Simulation summary

HSE06 on r2SCAN geometries run on InGaZnO4 in the amorphous phase, Zn atom (bonded to 4 O; 2.76 Å from the defect) at interstitial H (charge -1; as H on metal; nearest metals In at 1.9 Å, In at 2.2 Å, Ga at 2.6 Å, Ga at 2.6 Å and Zn at 2.8 Å) (remark: such values missed their lab check; a learned potential made the glass; usually not the lowest form at this charge) finished: QCC C_Q for Zn-67 = 23.3 MHz